{"compound": "Al2PAs", "space_group": "P3m1", "system": "+2.4% biaxial strain in the (0001) plane", "method": "HSE06", "theoretical minimum direct energy gap [eV]": 2.331, "strain energy [meV/atom]": 13.96, "half-trace of the in-plane stress tensor (compression negative) [GPa]": 4.195}
{"compound": "rhombohedral La2RhSe", "space_group": "R-3m", "method": "r2SCAN+SOC", "atomic volume [A^3/atom]": 27.8}
{"compound": "tetragonal ZnHfN2", "space_group": "I4_1/amd", "method": "SCAN+rVV10", "theoretical energy band gap [eV]": 1.36}
{"compound": "rutile titanium(IV) oxide", "space_group": "P4_2/mnm", "method": "r2SCAN", "theoretical energy band gap [eV]": 2.22, "experiment": "band gap = 3.05 eV (rutile, 298 K)"}
{"compound": "monoclinic LaCu3Ge", "space_group": "Cm", "method": "PET-OMat-S (machine-learned potential)", "formation energy per atom [eV per atom]": -0.34}
{"compound": "W3MoSe8", "space_group": "P-6m2", "system": "-2.4% biaxial strain in the (0001) plane", "method": "PBE0", "theoretical energy band gap [eV]": 2.20}
{"compound": "trigonal Ge4PbC3", "space_group": "P3m1", "method": "MACE-MPA-0 (machine-learned potential)", "isotropic shear modulus μ (Hill approximation) [GPa]": 24.75, "E_Hill [GPa]": 65.68, "elastic tensor component C11 [GPa]": 91.74, "elastic tensor component C12 [GPa]": 37.55, "elastic tensor component C13 [GPa]": 46.32, "elastic tensor component C33 [GPa]": 138.2}
{"compound": "half-Heusler LiMgP", "space_group": "F-43m", "method": "r2SCAN", "average lattice thermal conductivity at 300 K [W/(m·K)]": 12.63, "orientation-averaged phonon thermal conductivity at 300 K for isotopically pure material [W/(m·K)]": 13.11}
{"compound": "tetragonal LaO2", "space_group": "I4/mmm", "system": "on the lattice of LaN2", "method": "HSE06", "DOS within ~0.2 eV of E_F [states/eV per atom]": 0.197, "average Fermi velocity [10⁵ m/s]": 10.19}
{"compound": "rhombohedral GaAl2B2Sb5", "space_group": "R3m", "method": "PET-MAD-S 1.6 (machine-learned potential)", "atomic volume [A^3/atom]": 24.6}
{"compound": "trigonal CaBeAsH", "space_group": "P3m1", "method": "MACE-MPA-0 (machine-learned potential)", "elastic tensor component C44 [GPa]": 46.09, "Voigt-Reuss-Hill Poisson ratio ν_VRH": 0.207, "longitudinal acoustic velocity (polycrystalline average) [km s⁻¹]": 6.155, "aggregate shear-wave velocity V_S [km s⁻¹]": 3.740, "θ_D^el [K]": 501.2}
{"compound": "monoclinic lutetium sesquitelluride", "space_group": "P2_1/m", "method": "SevenNet-0 (machine-learned potential)", "atomic volume [A^3/atom]": 34.1}